IrCu₂ [C2/m] was studied in DFT (r2SCAN), where its elastic constant (C11) equals 399 GPa, its elastic constant (C12) equals 138 GPa, its elastic constant (C13) equals 130 GPa, its elastic constant (C22) equals 361 GPa, its elastic constant (C23) equals 175 GPa and its elastic constant (C33) equals 300 GPa. SrAg₂GeO₄ [I222] was studied in DFT (r2SCAN) (remark: elastically unstable), where its elastic constant (C11) equals 163 GPa, its elastic constant (C12) equals 67.9 GPa, its elastic constant (C13) equals 65.2 GPa, its elastic constant (C22) equals 124 GPa, its elastic constant (C23) equals 55.6 GPa and its elastic constant (C33) equals 120 GPa. La₄AsN₂Te₂ [C2/m] was studied in r²SCAN+rVV10, where its elastic constant (C46) equals 0.5 GPa. Within DFT (r2SCAN), Dy₂ReC₂ [Pnma] is found to have an elastic constant (C11) of 251 GPa, an elastic constant (C12) of 58.6 GPa, an elastic constant (C13) of 83.2 GPa, an elastic constant (C22) of 297 GPa, an elastic constant (C23) of 66.8 GPa and an elastic constant (C33) of 227 GPa. Within DFT (r2SCAN), Pd₂AgSb₂ [C2/m] is found to have an elastic constant (C11) of 148 GPa, an elastic constant (C12) of 78.8 GPa, an elastic constant (C13) of 96.3 GPa, an elastic constant (C22) of 123 GPa, an elastic constant (C23) of 74.5 GPa and an elastic constant (C33) of 161 GPa. Within DFT (r2SCAN), EuHP₄O₁₂ [P1̄] is found to have an elastic constant (C45) of -2.1 GPa, an elastic constant (C46) of -6.0 GPa and an elastic constant (C56) of -1.1 GPa. Within DFT (r2SCAN), BaGe₂F₆ [C2/c] is found to have an elastic constant (C46) of -3.2 GPa. Within DFT (r2SCAN), Ag2AuV3S6 [P-62m] is found to have an elastic constant (C11) of 121 GPa, an elastic constant (C12) of 9.8 GPa, an elastic constant (C13) of 48.0 GPa, an elastic constant (C33) of 342 GPa and an elastic constant (C44) of 18.2 GPa.